Suzuki-type MgLi6Br8 by the RPA on the volume (on r²SCAN's orbitals) -> V_RPA 21.12 Å³/atom